First-principles data

gaseous Ru(Me-amd)2(CO)2 (Me-amd: N,N'-dimethylacetamidinato) was studied in ωB97M-V//PBE0-D3(BJ), where its ground-state multiplicity equals 1.
An F atom (in F5Mo; bonded to Mo; F-Mo 1.91 Å) of the adsorbed product of the step N-H* + MoF6 → N-MoF5* + HF on (0001)-oriented β-Si3N4 with surface concentrations of 6.0 × 10¹⁴ NH2/cm² and 6.0 × 10¹⁴ NH/cm² (coverage 0.67 per nm²) was studied in HSE06 ΔSCF on r2SCAN+rVV10 geometries (remark: not checked against measurements; the product may have lower forms; less sure, as electrons probably drifted into a level that the hole pulls down), where its F 1s binding energy minus that of F bonded to Mo in gaseous MoF6 equals -6.48 eV.
Within PBEsol + Boltzmann transport with a constant mean free path, tetragonal Sn3NiBa (No. 107) (r2SCAN structure) (remark: not checked against measurements) is found to have a transverse orbital magnetoresistance Δρ/ρ at Bλ = 100 T nm (averaged over three axes) of 2.5 %, a transverse orbital magnetoresistance Δρ/ρ at Bλ = 1000 T nm (averaged over three axes) of 56 %, an ordinary (orbital) longitudinal magnetoresistance averaged over three axes at a field–mean-free-path product of 100 T nm of 1.6 % and an ordinary (orbital) longitudinal magnetoresistance averaged over three axes at a field–mean-free-path product of 1000 T nm of 24 %.
The (Ge_Ga–V_O) defect complex in monoclinic Ga2O3 (in its lowest form at each charge) was studied in DFT-r2SCAN (remark: not checked against measurements), where its algebraically smallest eigenvalue of Pij, the elastic dipole tensor, in the +1 charge state with EF at the valence-band edge (positive if the crystal expands) equals -10.5 eV, its intermediate principal double-force moment of the defect (elastic dipole, positive = expansive), charge +1, Fermi level at the top of the valence band equals -3.5 eV and its P1 in the +1 charge state for EF = Ev (elastic dipole principal values ordered P1 ≥ P2 ≥ P3, positive for dilatation of the crystal) equals 1.2 eV.